Computed values

TM run on TaZrCGe in P-6m2 finished: heat of formation = -0.8 eV atom⁻¹
vdW-DF-C09 run on ZrNbMo in Imma (remark: doubtful: it includes the strain energy of another functional's geometry) finished: heat of formation = -0.1 eV atom⁻¹
rVV10 run on Br2 Cl1 Lu1 in P1, triclinic finished: heat of formation = -2.2 eV atom⁻¹
BEEF-vdW run on P1 Se1 Ta1 in Immm, orthorhombic finished: heat of formation = -0.6 eV atom⁻¹
DFT-r2SCAN run on VCu7 in Fm-3m finished: heat of formation = 0.1 eV atom⁻¹
RPA@r2SCAN run on BaIr3B2 in P6/mmm (remark: doubtful: it includes the strain energy of another functional's geometry) finished: heat of formation = -0.4 eV atom⁻¹
r2SCAN+rVV10 run on Hf3 S2 Se1 Te3 in R3, rhombohedral (remark: doubtful: it includes the strain energy of another functional's geometry) finished: heat of formation = -1.4 eV atom⁻¹
DFT (LDA) run on C1 Mo1 V1 in I-42d, tetragonal finished: heat of formation = -0.3 eV atom⁻¹
DFT-r2SCAN run on Ge1 N1 Sc2 Ti1 in P4/mmm, tetragonal (remark: doubtful: a missing or small moment may come from starting with too little spin, or none) finished: heat of formation = -1.2 eV atom⁻¹
PET-OMat-S (machine-learned potential) run on WV2C3 in Amm2 finished: heat of formation = -0.2 eV atom⁻¹
DFT (LDA) run on S5 Te2 Zn7 in R3m, rhombohedral (remark: doubtful: it includes the strain energy of another functional's geometry) finished: heat of formation = -0.7 eV atom⁻¹
MACE-MPA-0 (machine-learned potential) run on Br1 Cl1 I2 Rb2 in Cm, monoclinic, (1+1) SL finished: heat of formation = -1.4 eV atom⁻¹
r2SCAN+SOC run on Cl4 Ga1 Se1 Ta1 in C2, monoclinic finished: heat of formation = -1.2 eV atom⁻¹
rev-vdW-DF2 run on Sc1 Si4 Ta1 Zr4 in P4/m, tetragonal (remark: doubtful: it includes the strain energy of another functional's geometry) finished: heat of formation = -0.8 eV atom⁻¹
optPBE-vdW run on Be2Al2Si2P3N3 in P1 finished: heat of formation = -0.7 eV atom⁻¹
DFT-PBEsol run on Bi1 F1 K2 O3 in I4mm, tetragonal finished: heat of formation = -1.6 eV atom⁻¹